First-principles data

* VInLi4O6 (No. 8), biaxially strained by +1% in the (001) plane, cell otherwise fixed: DFT (PBE) calculated smallest direct gap 2.618 eV
* BiSbS3, 2D sheet: DFT (PBEsol) electron affinity 5.21 eV
* WVO5 (No. 31), biaxially strained by +2.4% in the (001) plane, cell otherwise fixed: r2SCAN meta-GGA magnetic moment 0.14 μB/atom
* ordered TiTa0.5Nb0.5SiGe (No. 25), +2% biaxial strain parallel to (010): r2SCAN+rVV10 (remark: doubtful: it includes the strain energy of another functional's geometry) energy relative to the unstrained cell 20.55 meV/atom
* TiSiC2 (Cm), on the lattice of ZrSiC2: rVV10 calculated smallest direct gap 0.999 eV
* alpha-Mg3Sb2, -3% biaxial strain parallel to (10-10): SevenNet-0+D3(BJ) (machine-learned potential) (remark: without LO-TO splitting) highest zone-center phonon 232 cm-1
* HfCuSrO4 (No. 107), 2.5 GPa: DFT (PBEsol) density of states within about 0.2 eV of the Fermi level 0.093 states/eV per atom
* PtCo2Fe (No. 10), [010]–[100] shear strain: +2.25%: DFT (PBEsol) magnetic moment 1.60 μB/atom
* ordered K0.5Na0.5F (No. 166), [11-20]–[0001] shear strain: +2.25%: vdW-DF-cx energy relative to the unstrained cell 0.661 meV/atom, shear stress 0.616 GPa
* TiTaSi4 (No. 22), 2.5 GPa: DFT (PBE) density of states within about 0.2 eV of the Fermi level 0.256 states/eV per atom
* SnGe2Te3 (No. 8): DFT (PBE) shortest distance from Te to its first shell of neighbours 2.851 Å, longest distance from Te to its first shell of neighbours 3.410 Å
* PbCoH3 (No. 63), 4 GPa: vdW-DF density of states within about 0.2 eV of the Fermi level 0.414 states/eV per atom